{"formula": "AlN", "sg": "No. 194", "xc": "WC", "remark": "doubtful: it includes the strain energy of another functional's geometry", "total energy per atom referenced to the wurtzite (B4) structure [meV/atom]": 277.2}
{"formula": "zinc-blende GaN", "sg": "No. 216", "xc": "GGA-PBEsol", "remark": "doubtful: it includes the strain energy of another functional's geometry", "total energy per atom referenced to the wurtzite (B4) structure [meV/atom]": 6.00}
{"formula": "BN", "sg": "No. 216", "xc": "GGA-PBEsol", "remark": "doubtful: it includes the strain energy of another functional's geometry", "total energy per atom referenced to the wurtzite (B4) structure [meV/atom]": -17.09}
{"formula": "3C-SiC", "xc": "PBE+D3(BJ)", "remark": "doubtful: it includes the strain energy of another functional's geometry", "total energy per atom referenced to the wurtzite (B4) structure [meV/atom]": -3.41}
{"formula": "cubic InN", "xc": "WC", "remark": "doubtful: it includes the strain energy of another functional's geometry", "total energy per atom referenced to the wurtzite (B4) structure [meV/atom]": 10.57}
{"formula": "zinc-blende AlP", "xc": "GGA-PBEsol", "total energy per atom referenced to the wurtzite (B4) structure [meV/atom]": -3.25}
{"formula": "zinc-blende CdSe", "xc": "r²SCAN", "total energy per atom referenced to the wurtzite (B4) structure [meV/atom]": 0.10}
{"formula": "BeSe", "sg": "P42/mnm", "xc": "revPBE+D3(BJ)", "total energy per atom referenced to the wurtzite (B4) structure [meV/atom]": 79.11}
{"formula": "CdS", "sg": "No. 187", "xc": "GGA-PBEsol", "remark": "doubtful: it includes the strain energy of another functional's geometry", "total energy per atom referenced to the wurtzite (B4) structure [meV/atom]": 292.8}
{"formula": "zinc-blende CdTe", "sg": "No. 216", "xc": "r²SCAN+D3(BJ)", "total energy per atom referenced to the wurtzite (B4) structure [meV/atom]": -3.26}
{"formula": "δ-NbN", "xc": "GGA-PBE", "remark": "doubtful: it includes the strain energy of another functional's geometry", "total energy per atom referenced to the wurtzite (B4) structure [meV/atom]": -204.0}
{"formula": "MgTe", "sg": "F-43m", "xc": "PET-OMat-S+D3(BJ) (machine-learned potential)", "total energy per atom referenced to the wurtzite (B4) structure [meV/atom]": 1.73}